Computed values

LDA on r²SCAN+rVV10 geometries gives a T-phase (P42/nmc) HfO2 (001) film with 6 layers of metal ions and vacuum on both sides (Miller indices referred to a 3.6 × 3.6 × 5.2 Å cell, under -1.5% biaxial strain, clean surfaces) (remark: not checked against measurements) a γ_surf (mean of both faces, relative to the equally strained crystal) of 1.73 J/m², an energy with respect to strain-free monoclinic bulk (P21/c) of 560.7 meV per cation, a parent-crystal energy at the film's strain, referenced to the bulk monoclinic P21/c phase at zero strain of 115.8 meV per cation and an abs(E_vac(top face) − E_vac(bottom face)) of 0.00 eV.
HSE06 on r²SCAN+rVV10 geometries predicts that a slab model of the orthorhombic Pbcn Hf0.5Zr0.5O2 (100) surface (free-standing, 5 cation layers) (indexing cell: 4.9 × 5.7 × 5.2 Å, cation order: alternating Hf/Zr planes, adsorbates: none) (remark: not checked against measurements) has a γ_surf (mean of both faces) of 1.88 J/m², an E − E(bulk monoclinic P21/c) of 780.4 meV per cation, a total energy of the corresponding bulk phase relative to the bulk m-phase (P21/c) of 84.1 meV per cation and an abs(E_vac(top face) − E_vac(bottom face)) of 0.00 eV.
one-shot HSE06 on r²SCAN+rVV10 orbitals and geometries predicts that a free-standing (101) film of 5 cation layers cut from tetragonal (P42/nmc) ZrO2 (indexed on a 3.6 × 3.6 × 5.2 Å cell, with 1 × (O added as a peroxide) on each face per 45 Å² cell) (remark: not checked against measurements) has a γ_surf (mean of both faces, relative to the crystal and free O2 at 0 K) of 1.18 J/m², a relative energy (references: bulk monoclinic P21/c and free O2, 0 K) of 432.1 meV per cation, a total energy of the corresponding bulk phase relative to the bulk m-phase (P21/c) of 96.6 meV per cation, an adsorption energy per O atom as peroxide, relative to the bare film and O2 (negative if favorable) of 0.063 eV and a ΔIP vs. bare film (bulk VBM reference, mean of both surfaces) of 0.61 eV.
one-shot HSE06 on r²SCAN+rVV10 orbitals and geometries predicts that a free-standing (010) film of 7 cation layers cut from β (C2/m) Ga2O3 (indexed on a 12.2 × 3.0 × 5.8 Å cell, bare) (remark: not checked against measurements; it may have no barrier to the lower form; only metastable) has a γ_surf (mean of both faces) of 1.54 J/m² and an energy relative to the bulk β (C2/m) phase of 474.5 meV per cation.
LDA on r²SCAN+rVV10 geometries predicts that free-standing Al2O3(100) (θ parent phase, C2/m, thickness of 6 cation layers) (Miller indices referred to a 11.8 × 2.9 × 5.6 Å cell, under +2% biaxial strain, clean surfaces) (remark: not checked against measurements) has a γ_surf (mean of both faces, relative to the equally strained crystal) of 1.00 J/m², an energy relative to the bulk α (corundum, R-3c) phase without strain of 324.9 meV per cation, an energy of the equally strained crystal that it was cut from relative to the bulk α (corundum, R-3c) phase without strain of 149.4 meV per cation and an abs(E_vac(top face) − E_vac(bottom face)) of 0.00 eV.
LDA on r²SCAN+rVV10 geometries gives a free-standing (100) film of 2 cation layers cut from rutile (P42/mnm) SnO2 (bare) (remark: not checked against measurements) a γ_surf (mean of both faces) of 1.52 J/m², a total energy minus that of the bulk rutile (P42/mnm) phase of 1446.7 meV per cation and an abs(E_vac(top face) − E_vac(bottom face)) of 0.00 eV.
optB88-vdW//rev-vdW-DF2 gives the (100) surface of CuAl intermetallic (space group #12) (outer planes as cut: Al/Al/Cu/AlCu at depths of 0.0/0.3/0.5/1.5 Å, axes: 12.1 × 4.1 × 6.9 Å) (remark: not checked against measurements) a γ_surf (at mid-range chemical potentials) of 1.48 J/m².
RPBE//rev-vdW-DF2 gives the (201) surface of iridium silicide IrSi (space group #62) (outer planes as cut: Si/Ir/IrSi/IrSi at depths of 0.0/0.4/0.6/1.6 Å, axes: 5.6 × 3.3 × 6.3 Å) (remark: not checked against measurements) a γ_surf of 2.20 J/m².
LDA on r²SCAN+rVV10 geometries predicts that anatase TiO2 (001) (bulk I41/amd, free-standing slab, 6 cation layers) (-2% equibiaxial strain, adsorbate-free) (remark: not checked against measurements) has a γ_surf (mean of both faces, relative to the equally strained crystal) of 1.26 J/m² and an abs(E_vac(top face) − E_vac(bottom face)) of 0.00 eV.
r²SCAN on r²SCAN+rVV10 geometries predicts that a free-standing (101)-cut membrane of rutile-structured GeO2 (P42/mnm) comprising 3 cationic layers (bare surfaces) (remark: not checked against measurements; it may have no barrier to the lower form; only metastable) has a γ_surf (mean of both faces) of 1.80 J/m², a total energy minus that of the bulk rutile (P42/mnm) phase of 870.1 meV per cation and an abs(E_vac(top face) − E_vac(bottom face)) of 0.00 eV.